{"formula": "second transition state in the aqueous cleavage of the Si-Sb bond of SiF3-SbH2 (a cluster model of antimony-doped silicon) by HF", "case": "3 further explicit waters, etchant at 1 mol/L, associative path; at this point: Si-O forms", "xc": "B3LYP-D4/C-PCM", "Si–Sb(leaving group) distance [Å]": 2.627, "magnitude of the unstable-mode frequency [1/cm]": 71, "Si···O distance for the bond being formed [Å]": 2.740, "angle between the forming bond and the leaving-group bond [degrees]": 83}